Calculated properties

[PBEsol+DMFT at 600 K with no U on the anions, paramagnetic, at long wavelengths] Fe2PtO5 in C2/c, double counting: following, bands: pbesol, kelvin: 600, wavelength: 633: zero-frequency electronic refractive index n(0) within DMFT = 2.63
[r²SCAN] orthorhombic NiTiB in No. 63: ΔHf = -0.71 eV/atom
[r²SCAN] cubic Ru4LaP12 in No. 204: volumetric mass density = 5.75 g cm⁻³, formation energy with respect to competing phases = -9 meV/atom, cohesive energy Ec = 4.88 eV/atom, DOS at EF = 0.26 per eV per atom
[r²SCAN] (101) orthorhombic Re4Mg2Si5 surface in No. 72: WF = 4.10 eV
[r²SCAN] TiCuAl2 in P4/mmm: bulk modulus B0 = 127 GPa
[r2SCAN+U] tetragonal VTaO4 in No. 113: V/N = 11.1 Å^3/atom
[HSE06] trigonal zinc tin nitride (ZnSnN2) in No. 156: V/N = 12.1 Å^3/atom
[PBEsol] (310) A15 Ta3Sb surface: surface energy = 2.33 J/m2
[DD-r2SCANH] monoclinic AlBeSiO3N in No. 11: Eg^dir − Eg (DD-r2SCANH) = 0.28 eV
[r²SCAN] Te3Se3 in R-3: ΔHf = 0.01 eV/atom
[r2SCAN+U] trigonal V2MgO3 in No. 164: ΔHf = -2.43 eV/atom
[r2SCAN+rVV10] SnGe7Te8 in R3m: volumetric mass density = 6.13 g cm⁻³, formation energy with respect to competing phases = 30 meV/atom, cohesive energy Ec = 3.31 eV/atom